Simulation summary

Task: estimate the PBEsol result for EuZnSi in P63/mmc.
Answer: formation enthalpy -0.57 eV atom⁻¹

Q: What does OFR2 give for A15 Cr₃Pt (remark: doubtful: it includes the strain energy of another functional's geometry)?
A: The formation enthalpy is 0.04 eV atom⁻¹.

Q: What does r2SCAN give for ZnGa₂Se₂S₂ in P4̄2m (2 + 2 superlattice)?
A: The formation enthalpy is -0.82 eV atom⁻¹.

Task: estimate the PET-OMat-S (machine-learned potential) result for C15 HfCr₂.
Answer: formation enthalpy -0.11 eV atom⁻¹

Task: estimate the HSE06 result for Y2CrFeIn in Pmmm (1 + 1 superlattice).
Answer: formation enthalpy 0.44 eV atom⁻¹

Task: estimate the HSE06 result for MoCoIr₂ in P4/mmm.
Answer: formation enthalpy 0.02 eV atom⁻¹

Task: estimate the HSE06 result for Sc₄Au₂TlCd in P4/mmm (2 + 2 superlattice).
Answer: formation enthalpy -0.60 eV atom⁻¹

Task: estimate the PET-OMat-S (machine-learned potential) result for GdRh₃C in Pm3̄m.
Answer: formation enthalpy -0.49 eV atom⁻¹

Task: estimate the HSE06 result for Pt₂Ge₂TeSe in P2₁ (4 + 4 superlattice).
Answer: formation enthalpy -0.61 eV atom⁻¹

Task: estimate the PBEsol result for WRe₄Al in F4̄3m.
Answer: formation enthalpy 0.32 eV atom⁻¹

Q: What does r2SCAN give for TaNbPd2 in Pccm (2 + 2 superlattice)?
A: The formation enthalpy is -0.34 eV atom⁻¹.

Q: What does r²SCAN-L give for CsTlPdSe2 in Imm2 (remark: doubtful: it includes the strain energy of another functional's geometry)?
A: The formation enthalpy is -0.71 eV atom⁻¹.